Computed values

ClF6 (Im-3m), (110) surface, another cut | DFT-r2SCAN | specific surface energy: 0.0 J m⁻²
MnNiAs (F-43m), (331) surface | DFT-r2SCAN | specific surface energy: 1.4 J m⁻²
B$_{34}$O$_9$S$_{28}$ (0001) (R3, rhombohedral) | r2SCAN+rVV10 | specific surface energy: 0.1 J m⁻²
Ni12Al11Si (P4/mmm), (102) surface, no spin | DFT-r2SCAN | specific surface energy: 1.9 J m⁻²
V$_8$MoGe (010) (P2/m, monoclinic) | DFT-r2SCAN | specific surface energy: 2.4 J m⁻²
MgZnBi (P-3m1), (01-11) surface | r2SCAN+rVV10 | specific surface energy: 0.4 J m⁻²
RbPO3 (C2/c), (001) surface | DFT-r2SCAN | specific surface energy: 0.1 J m⁻²
Ti$_2$BC (001) (Pmma, orthorhombic) | DFT-r2SCAN | specific surface energy: 2.0 J m⁻²